acid dissociation [ZrCl3(OH)(H2O)2] ⇌ [ZrCl3(OH)2(H2O)]⁻ + H⁺ in water
functional: PBE0-D3(BJ)/SMD//B3LYP-D4 with 12 explicit outer waters
remark: the same calculation in ωB97M-V/SMD missed its lab check; the method's mean absolute error on like measurements is 2.2 log units
pKa at 25 °C: 2.8

non-crystalline In-Zn oxide of metal composition In:Zn = 1:5, O atom (neighbours Zn at 1.92 Å (which has 4 O), Zn at 1.94 Å (4 O), Zn at 1.96 Å (4 O), Zn at 2.02 Å (4 O)), pristine structure from quench run 2
functional: LAK ΔSCF on r²SCAN geometries
remark: not checked against measurements; a learned potential made the glass
core-level O 1s binding-energy shift (relative to its element's mean in the defect-free film): 0.21 eV

TiN(111)/orthorhombic Hf0.5Zr0.5O2/TiN(111) stack, model's 3 O atoms bonded to three Ti and one Zr in the orthorhombic Hf0.5Zr0.5O2 in a stack
functional: PBEsol on r²SCAN geometries
remark: atoms' shifts narrowly missed their lab check; one small model of the interface; the stack's own moments are left out; the shift's zero is unsure by a few tenths of an eV
mean initial-state O 1s binding-energy shift (relative to the mean line 3 to 5.5 Å from the metal in the orthorhombic Hf0.5Zr0.5O2): 0.04 eV
lowest initial-state O 1s binding-energy shift (relative to the mean line 3 to 5.5 Å from the metal in the orthorhombic Hf0.5Zr0.5O2): -0.04 eV
highest initial-state O 1s binding-energy shift (relative to the mean line 3 to 5.5 Å from the metal in the orthorhombic Hf0.5Zr0.5O2): 0.10 eV

V3B2 [No. 127]
functional: RPBE//rev-vdW-DF2
remark: not checked against measurements
harmonic free energy of formation at 200 °C: -0.691 eV/atom
harmonic free energy of formation at 300 °C: -0.684 eV/atom
harmonic free energy of formation at 400 °C: -0.676 eV/atom

SiO2 on 3C-SiC(001), Si atom (bonded to 2 O at 1.57 to 1.65 Å and 2 C at 1.87 Å; 0.8 Å into the 3C-SiC from the interface) in a stack
functional: r²SCAN ΔSCF on HSE06 geometries
remark: atoms' shifts narrowly missed their lab check; one small model of the interface; the frozen core made Si's shifts 12% too large in test molecules
core-level Si 2p binding-energy shift (relative to the mean line inside the 3C-SiC): 0.97 eV

hydrogen loss from adsorbed SiH2Br (SiH2Br* → SiHBr* + H*) on the Mo/Si-terminated (110) slab of tetragonal MoSi2
functional: optB88-vdW//rev-vdW-DF2
remark: the same calculation in rev-vdW-DF2 missed its lab check; a lower path, on which other bonds change too, may exist; further bonds break past the saddle
activation barrier from the adsorbed reactant: 0.58 eV

a 5-layer stack of WSe2 in AbA CaC AbA CaC AcA stacking, sites lettered from the bottom, anions in capitals
functional: DFT-LDA
remark: not checked against measurements
valence band maximum relative to the vacuum above: -5.036 eV
conduction band minimum relative to the vacuum above: -4.069 eV

hydrogenated amorphous silicon carbonitride (SiCN:H) with 39% H (modelled as Si36N22C28H54), one HCl molecule, at one cell's bottleneck, centred 1.8 Å from the nearest atom of the undisturbed glass, closest contact H to H 1.83 Å
functional: PBE0-D3(BJ) on r²SCAN+rVV10 geometries
remark: not checked against measurements; the glass is a bond-switching model; for the intact gas, which may also react with the glass; what the saddle joins is unconfirmed; the top is approximate, as no saddle converged
barrier to permeation (highest point of the easiest path through the glass, relative to the free gas): 0.06 eV
barrier to diffusion (highest point of the easiest path through the glass, relative to the lowest site): 0.53 eV

beta-Si3N4 (0001) with 6.0 OH and 6.0 NH groups per nm², reaction C4H12NSi* + H2 → C4H13NSi + H* at a full inhibitor layer of bis(dimethylamino)dimethylsilane (bound by SiMe2(NMe2)2 + H* → SiC4H12N* + C2H7N; 2.0 per nm²), slab cell with a surface area of 1.50 nm²
functional: optB88-vdW//r²SCAN+rVV10
remark: r2SCAN+rVV10 missed its lab check on layers' densities and losses; the slab has a lower form
activation barrier (from the adsorbed state): 2.64 eV
transition-state energy (relative to the separated reactants): 2.58 eV
reaction energy (from the separated reactants to the adsorbed products): 1.12 eV
reaction energy (from the separated reactants to the separated products): 1.87 eV
desorption energy of the gaseous product: 0.74 eV

single molybdenum atom on free-standing graphene with a triple vacancy
functional: RPBE on r²SCAN+rVV10 geometries
remark: the same calculation in r2SCAN+rVV10 missed its lab check
binding energy (at its deepest site, against the free atom, positive if bound): 6.83 eV
energy relative to an adatom on the pristine sheet (at its deepest site): -7.00 eV

gas-phase reaction e + GeF2(NH2)2 → GeF(NH2)2 + F⁺ + 2e
functional: PBE0-D3(BJ)//ωB97X-D3(BJ)
remark: not checked against measurements
thermochemical threshold energy at 0 K: 22.82 eV

CH3CH(CH3)NCHCHNC(CH2)CH3(ads) on CoAl(110) with Al/Co termination
functional: RPBE//rev-vdW-DF2
remark: the same calculation in rev-vdW-DF2 missed its lab check
adsorption energy (negative if bound): -1.39 eV
formation energy (against CH4(g), NH3(g) and H2(g)): 9.45 eV

RuAl [Pm-3m], free-standing 0.63 nm thick (110) film, 3 atomic layers, with 7.9 N atoms/nm² adsorbed in an ordered layer on the top face, 300 K, current along [1-10]
functional: r²SCAN
remark: not checked against measurements
ballistic conductance per width: 3.25 G₀/nm
ballistic conductance per cross-sectional area: 0.398 ×10¹⁵ S/m²
ratio to the bulk's ballistic conductance per area: 0.292
ratio to the bulk's conductivity (at the same constant relaxation time): 0.157
ratio to the clean film's ballistic conductance (along the same crystal direction): 0.464

gas-phase reaction TiCp(OMe)3 + H2 → TiH(OMe)3 + CpH
functional: PBE0-D3(BJ)
remark: not checked against measurements
activation enthalpy at 298 K (one step, from separated reactants): 183.9 kJ/mol
activation entropy at 298 K and 1 bar (one step, from separated reactants): -104 J/(mol K)

SiO2/Si(110) (model 2), Si atom (bonded to 3 Si at 2.36 to 2.42 Å; 0.0 Å from the defect's centre; 0.9 Å into the Si from the interface) at a Si dangling bond (backed by three Si, a centre of the Pb family) (charge -1; 0.9 Å into the Si from the interface) in a stack
functional: PBEsol ΔSCF on HSE06 geometries
remark: atoms' shifts narrowly missed their lab check; one small model of the interface; the frozen core made Si's shifts 12% too large in test molecules
core-level Si 2p binding-energy shift (relative to the same atom without the defect): -1.30 eV
initial-state part of the Si 2p shift (relative to the same atom without the defect): -1.05 eV
final-state (screening) part of the Si 2p shift (relative to the same atom without the defect): -0.25 eV

an O vacancy with added H near the interface of amorphous Al2O3 on bixbyite In2O3(001), 7.3 Å into the bixbyite In2O3 from interface 1
functional: r²SCAN
remark: one site in one model; not checked against measurements
binding energy (positive if bound) relative to interstitial H 7.3 Å into the bixbyite In2O3 (Fermi level at the CBM of bixbyite In2O3): 0.14 eV